First-principles data

[DFT-PBEsol] ScLiO2 (space group P63/mmc, no. 194): heat of formation = -2.92 eV atom⁻¹
[MACE-MPA-0 (machine-learned potential)] BeCuAgGeTe4 (space group I-4, no. 82): heat of formation = -0.15 eV atom⁻¹
[DFT-PBEsol] PbCdSnS3 (space group P3m1, no. 156): heat of formation = -0.52 eV atom⁻¹
[DFT (LDA)] TaIrSi (space group F-43m) (remark: doubtful: it includes the strain energy of another functional's geometry): heat of formation = -0.72 eV atom⁻¹
[DFT (LDA)] SbAsTeSe2 (space group Cm, no. 8) (remark: doubtful: it includes the strain energy of another functional's geometry): heat of formation = -0.11 eV atom⁻¹
[DFT (LDA)] La2Ni3P4 (space group P-4m2, no. 115): heat of formation = -1.12 eV atom⁻¹
[MACE-MPA-0 (machine-learned potential)] GaB2P3 (space group Imm2, no. 44): heat of formation = -0.22 eV atom⁻¹
[DFT (LDA)] Hf2TaSe4Te2 (space group P3m1, no. 156) (remark: doubtful: it includes the strain energy of another functional's geometry): heat of formation = -0.95 eV atom⁻¹
[MS-B86bl] AuNiSn (space group P4/nmm, no. 129) (remark: doubtful: it includes the strain energy of another functional's geometry): heat of formation = -0.17 eV atom⁻¹
[N12] MgRu2Ge2 (space group I4/mmm, no. 139): heat of formation = -0.26 eV atom⁻¹
[DFT-PBEsol] AgCuAlTe3 (space group P1, no. 1): heat of formation = -0.18 eV atom⁻¹
[DFT-HSE06] YAlOSe2 (space group P4/nmm): heat of formation = -2.07 eV atom⁻¹
[rev-vdW-DF2] B82-Zr2Al: heat of formation = -0.38 eV atom⁻¹
[PBEsol+D3(BJ)] InPS3Se (space group P1, no. 1) (remark: doubtful: it includes the strain energy of another functional's geometry): heat of formation = -0.39 eV atom⁻¹
[DFT-r2SCAN] Sc2RhNi (space group P4/mmm): heat of formation = -0.78 eV atom⁻¹
[SCAN+rVV10] Sr3PBr3 (space group Pm-3m, no. 221): heat of formation = -2.18 eV atom⁻¹
[optB86b-vdW] MoVTe4 (space group P-6m2, no. 187): heat of formation = -0.28 eV atom⁻¹
[DFT-PBEsol] SnPbGe2 (space group Pmc21, no. 26): heat of formation = 0.18 eV atom⁻¹
[DFT-PBEsol] Ba4Zn (space group I4/m, no. 87): heat of formation = -0.06 eV atom⁻¹
[optPBE-vdW] W2P3 (space group P63/mmc): heat of formation = -0.13 eV atom⁻¹
[r2SCAN+D3(BJ)-ATM] Mo4S5Se3 (space group Cm, no. 8): heat of formation = -0.95 eV atom⁻¹
[rev-vdW-DF2] TiPtSi (space group F-43m, no. 216): heat of formation = -0.94 eV atom⁻¹
[DFT (LDA)] B5N3PAs (space group Imm2, no. 44) (remark: doubtful: it includes the strain energy of another functional's geometry): heat of formation = -0.50 eV atom⁻¹
[BEEF-vdW] Al4PAs3 (space group P3m1): heat of formation = -0.51 eV atom⁻¹